Simulation summary

According to HSE06, ZnHgSeTe in P3m1 (same cell size and shape as CdHgSeTe) has a calculated lowest direct band-gap energy E_dir of 0.388 eV.
At the HSE03 level, a 2D form of BaBi2Te4 (same cell size and shape as PbBi2Te4) shows a calculated lowest direct band-gap energy E_dir of 1.868 eV.
According to HSE06@PBE, MgZn4CdO6 in P3m1 has a calculated lowest direct band-gap energy E_dir of 1.889 eV.
According to GFN1-xTB (tight binding), AlB5N4P2 in Cm (remark: doubtful: the gap is so narrow that the bands may be crossed or inverted) has a calculated lowest direct band-gap energy E_dir of 0.342 eV.